Computed values

Calculations on diindium pentatelluride (In2Te5) (C2/m, #12) (+2.25% uniaxial strain along [010]) with HSE06+D3(BJ) yield a theoretical band gap of 0.88 eV.